Calculated properties

formula, case, functional, magnetisation integrated within the CuCl group's atomic spheres at t = 134.57 fs [Bohr magnetons], magnetisation integrated within the CuCl group's atomic spheres at t = 162.53 fs [Bohr magnetons], magnetisation integrated within the CuCl group's atomic spheres at t = 194.78 fs [Bohr magnetons], magnetisation integrated within the CuCl group's atomic spheres at t = 236.71 fs [Bohr magnetons], magnetisation integrated within the CuCl group's atomic spheres at t = 294.49 fs [Bohr magnetons]
"Cu(100), with half a layer of Cl in fourfold hollows (c(2×2))", "recoil ejection of CuCl from the surface, recoil of 6.222 eV along the outward normal given to the entire CuCl group with the ligands it shares with neighbours, 8 Cu–Cu, 1 Cu–Cl and 3 Cl–Cu surface bonds, Cu 1.66 Å beneath the top atom, cell area 1.01 nm², 0 K, one trajectory", r2SCAN molecular dynamics, 0.00, 0.00, 0.00, 0.00, 0.00